First-principles data

monoclinic MnV2Se2S2 in C2/m, evaluated at temperature T = 300 K
functional: r2SCAN
3rd-order/2nd-order force ratio in percent for thermal displacements with classical statistics: 17
four-phonon scattering as a percentage of all scattering of heat-carrying phonons: 8
coherence contribution to lattice thermal conductivity in percent: 5

rhombohedral Ba2La2CoTe2O12 in R-3, evaluated at temperature T = 300 K
functional: r²SCAN+U
3rd-order/2nd-order force ratio in percent for thermal displacements with classical statistics: 15
four-phonon scattering as a percentage of all scattering of heat-carrying phonons: 10
coherence contribution to lattice thermal conductivity in percent: 12

monoclinic MgSiS3 in P21/m, evaluated at temperature T = 300 K
functional: r²SCAN+rVV10
3rd-order/2nd-order force ratio in percent for thermal displacements with classical statistics: 17
four-phonon scattering as a percentage of all scattering of heat-carrying phonons: 10
coherence contribution to lattice thermal conductivity in percent: 3

rock-salt PbTe in Fm-3m, at 300 K
functional: r²SCAN+rVV10
3rd-order/2nd-order force ratio in percent for thermal displacements with classical statistics: 27
four-phonon scattering as a percentage of all scattering of heat-carrying phonons: 20
coherence contribution to lattice thermal conductivity in percent: 6

tetragonal InSnMoO6 in P42nm, evaluated at temperature T = 600 K
functional: r²SCAN+U
3rd-order/2nd-order force ratio in percent for thermal displacements with classical statistics: 20
four-phonon scattering as a percentage of all scattering of heat-carrying phonons: 8
coherence contribution to lattice thermal conductivity in percent: 9

Sr2ZnGe2O7 in P-421m, at 300 K
functional: r2SCAN
3rd-order/2nd-order force ratio in percent for thermal displacements with classical statistics: 16
four-phonon scattering as a percentage of all scattering of heat-carrying phonons: 30
coherence contribution to lattice thermal conductivity in percent: 39

K3DySi2O7 in P63/mcm, at 300 K
functional: r2SCAN
3rd-order/2nd-order force ratio in percent for thermal displacements with classical statistics: 15
four-phonon scattering as a percentage of all scattering of heat-carrying phonons: 23
coherence contribution to lattice thermal conductivity in percent: 50

rhombohedral ZnSiAs2 in R3m, evaluated at temperature T = 600 K
functional: r2SCAN
3rd-order/2nd-order force ratio in percent for thermal displacements with classical statistics: 25
four-phonon scattering as a percentage of all scattering of heat-carrying phonons: 19
coherence contribution to lattice thermal conductivity in percent: 1

tetragonal BaMoO4, evaluated at temperature T = 600 K
functional: r2SCAN
3rd-order/2nd-order force ratio in percent for thermal displacements with classical statistics: 21
four-phonon scattering as a percentage of all scattering of heat-carrying phonons: 23
coherence contribution to lattice thermal conductivity in percent: 25

tetragonal Ga4SnSb2Te in I-42m, evaluated at temperature T = 300 K
functional: r²SCAN+rVV10
3rd-order/2nd-order force ratio in percent for thermal displacements with classical statistics: 18
four-phonon scattering as a percentage of all scattering of heat-carrying phonons: 13
coherence contribution to lattice thermal conductivity in percent: 1

monoclinic VSbO4 in P21/c, evaluated at temperature T = 600 K
functional: r2SCAN
3rd-order/2nd-order force ratio in percent for thermal displacements with classical statistics: 19
four-phonon scattering as a percentage of all scattering of heat-carrying phonons: 5
coherence contribution to lattice thermal conductivity in percent: 4

orthorhombic Li4PbO4 in Cmcm, evaluated at temperature T = 300 K
functional: r2SCAN
3rd-order/2nd-order force ratio in percent for thermal displacements with classical statistics: 23
four-phonon scattering as a percentage of all scattering of heat-carrying phonons: 6
coherence contribution to lattice thermal conductivity in percent: 5